At the DFT (r2SCAN) level, tetragonal O6RbScTi2 [I-42m, no. 121] (pressure: 10 GPa) shows a mean electron effective mass of 1.33 m_e.
According to DFT (r2SCAN), α-quartz O2Si [P3221, no. 154] (under biaxial strain of +1% in the (0001) plane, other dimensions fixed) has a mean electron effective mass of 0.50 m_e. Experiment gives O2Si (amorphous) an electron mass of 0.5 m_e (film, tunnelling effective mass, thermally grown thin oxide, Fowler-Nordheim tunnelling).
According to PBE+D3, trigonal AlGaSb2 [P3m1, no. 156] (-0.75% uniaxial strain parallel to [11-20]) has a mean electron effective mass of 0.05 m_e.
At the DFT (PBE) level, monoclinic As3BiS12Zr2 [Pm, no. 6] (remark: doubtful) shows a mean electron effective mass of 1.19 m_e.